Simulation summary

GFN1-xTB (tight binding) gives GaAs (-0.8% uniaxial strain parallel to [110]) an E_strain of 0.385 meV/atom and an axial stress under uniaxial loading (tensile positive) of -0.639 GPa.

LDA predicts that hexagonal ZnTe (P6₃mc, hexagonal) ((0001) plane strained biaxially by +1%) has an E_strain of 1.729 meV/atom and a mean in-plane stress (negative in compression) of 0.978 GPa.

PET-OMAD-S (machine-learned potential) gives monoclinic Hf₂TiIrSi₄ (Pm, monoclinic) (uniaxial ε_[010] = -2.25%, ε_⊥ = 0) an E_strain of 5.206 meV/atom and an axial stress under uniaxial loading (tensile positive) of -5.061 GPa.

LDA gives rhombohedral GeBiSbS₄ (R3m, rhombohedral) ((0001) plane strained biaxially by -1%) an E_strain of 1.575 meV/atom and a mean in-plane stress (negative in compression) of -1.142 GPa.

PET-OMAD-S+D3(BJ) (machine-learned potential) predicts that monoclinic SnGeSb₄Te₈ (Cm, monoclinic) ((100) plane strained biaxially by -1%) has an E_strain of 0.844 meV/atom and a mean in-plane stress (negative in compression) of -0.475 GPa.

PBE gives orthorhombic Ca₃AsSb (Pmm2, orthorhombic) ((001) plane strained biaxially by +1%) an E_strain of 1.322 meV/atom and a mean in-plane stress (negative in compression) of 0.607 GPa.

CHGNet 0.3.0 (machine-learned potential) predicts that a sheet of In2SeS (+4.8% uniaxial strain along a shortest lattice vector) has an E_strain of 3.621 meV/atom and a uniaxial stress as force per unit width (positive for tension) of 0.606 N/m.

GFN1-xTB (tight binding) gives trigonal Sn₅SiGe₆ (P3m1, trigonal) ((11-20) plane strained biaxially by -2%) an E_strain of 5.618 meV/atom and a mean in-plane stress (negative in compression) of -1.762 GPa.

PET-OMAD-S (machine-learned potential) predicts that chlorargyrite (AgCl) (strained +2.25% in shear between [110] and [001]) has an E_strain of 0.156 meV/atom and a τ of 0.110 GPa.

PBEsol gives zinc blende BP (F-43m, cubic) (-1.5% uniaxial strain parallel to [111]) an E_strain of 3.414 meV/atom and an axial stress under uniaxial loading (tensile positive) of -6.308 GPa.

GFN1-xTB (tight binding) predicts that Ga2AlAs3 (Imm2) (-1% biaxial strain in the (001) plane) has an E_strain of 1.236 meV/atom and a mean in-plane stress (negative in compression) of -0.871 GPa.

MACE-MPA-0+D3(BJ) (machine-learned potential) predicts that Rb2Pd3Se4 (Fddd) (+1.5% biaxial strain in the (001) plane, other dimensions held) has an E_strain of 2.607 meV/atom and a mean in-plane stress (negative in compression) of 1.027 GPa.

optB88-vdW predicts that cubic SrTiO₃ (Pm-3m, cubic) (uniaxial ε_[001] = -3%, ε_⊥ = 0) has an E_strain of 12.52 meV/atom and an axial stress under uniaxial loading (tensile positive) of -11.79 GPa.

SevenNet-l3i5+D3(BJ) (machine-learned potential) predicts that monoclinic BiSbO₄ (P2₁/c, monoclinic) (-4.5% equibiaxial strain in (001), other strain components zero) has an E_strain of 38.01 meV/atom and a mean in-plane stress (negative in compression) of -9.337 GPa.

SevenNet-0+D3(BJ) (machine-learned potential) gives rhombohedral ordered Ga₀.₅Al₀.₅N (R3m, rhombohedral) (+0.75% uniaxial strain parallel to [11-20]) an E_strain of 0.463 meV/atom and an axial stress under uniaxial loading (tensile positive) of 1.860 GPa.

PBEsol predicts that 6H-SiC ((11-20) plane strained biaxially by +2.4%) (remark: doubtful) has an E_strain of 19.66 meV/atom.

LDA predicts that an atomically thin sheet of VReS₄ (uniaxial strain ε_xx = +4.5%, x ∥ shortest lattice vector) has an E_strain of 20.91 meV/atom and a uniaxial stress as force per unit width (positive for tension) of 5.174 N/m.

PET-OMat-S (machine-learned potential) gives an atomically thin sheet of VOBr (+4% in-plane biaxial strain) an E_strain of 28.50 meV/atom and a mean in-plane 2D stress (positive = tensile) of 4.960 N/m.

Stillinger-Weber (force field) predicts that tetragonal ordered Cd₀.₈Zn₀.₂Se (I-4m2, tetragonal) (+1.6% uniaxial strain parallel to [001]) has an E_strain of 1.371 meV/atom and an axial stress under uniaxial loading (tensile positive) of 1.042 GPa.

MACE-MPA-0+D3(BJ) (machine-learned potential) gives orthorhombic CsYCdSe₃ (Cmcm, orthorhombic) (strained +3.6% in shear between [010] and [001]) an E_strain of 1.587 meV/atom and a τ of 0.460 GPa.

PET-OMat-S (machine-learned potential) gives orthorhombic CaCO₃ (Pnma, orthorhombic) ((001) plane strained biaxially by -1.6%) an E_strain of 1.790 meV/atom and a mean in-plane stress (negative in compression) of -1.371 GPa.

MACE-MPA-0 (machine-learned potential) predicts that orthorhombic Cd₃HgS₂Se₂ (Pmm2, orthorhombic) ((100) plane strained biaxially by -1.5%) has an E_strain of 2.679 meV/atom and a mean in-plane stress (negative in compression) of -1.005 GPa.

MEAM (force field) predicts that tetragonal Fe₂CoNi (P4/mmm, tetragonal) ((001) plane strained biaxially by +0.5%) has an E_strain of 0.195 meV/atom and a mean in-plane stress (negative in compression) of 0.547 GPa.

PET-OMAD-S (machine-learned potential) gives monoclinic SnZrGe₂Si₂N₈ (Pm, monoclinic) ((010) plane strained biaxially by -3%) an E_strain of 20.29 meV/atom and a mean in-plane stress (negative in compression) of -8.612 GPa.

AM05 predicts that calcite-type ZnCO₃ (-2.4% uniaxial strain parallel to [0001]) has an E_strain of 1.825 meV/atom and an axial stress under uniaxial loading (tensile positive) of -2.614 GPa.

PET-MAD-S 1.6 (machine-learned potential) predicts that CuGe2N3 (Cmc21) (-1.6% biaxial strain in the (001) plane) has an E_strain of 6.699 meV/atom and a mean in-plane stress (negative in compression) of -6.104 GPa.

MACE-MPA-0 (machine-learned potential) predicts that TiSiO4 (P2) (+1.5% biaxial strain in the (100) plane) has an E_strain of 1.108 meV/atom and a mean in-plane stress (negative in compression) of 0.714 GPa.

PBE gives a sheet of HfZrO3Te (+2% uniaxial strain along a shortest lattice vector, other dimensions held) an E_strain of 3.588 meV/atom and a uniaxial stress as force per unit width (positive for tension) of 2.722 N/m.

PBE gives kesterite Cu₂ZnSnS₄ (uniaxial ε_[001] = +1.5%, ε_⊥ = 0) an E_strain of 1.272 meV/atom and an axial stress under uniaxial loading (tensile positive) of 1.307 GPa.

GFN1-xTB (tight binding) gives tetragonal ordered Ge₀.₉Si₀.₁ (I-4m2, tetragonal) (strained +1.2% in shear between [001] and [100]) an E_strain of 0.438 meV/atom and a τ of 0.484 GPa.

LAK gives orthorhombic Ag₂PdO₂ (Immm, orthorhombic) (strained +2.25% in shear between [010] and [001]) an E_strain of 0.248 meV/atom and a τ of 0.165 GPa.

Stillinger-Weber (force field) gives trigonal Zn₃SSe₂ (P3m1, trigonal) (-0.5% uniaxial strain parallel to [1-100]) an E_strain of 0.141 meV/atom and an axial stress under uniaxial loading (tensile positive) of -0.407 GPa.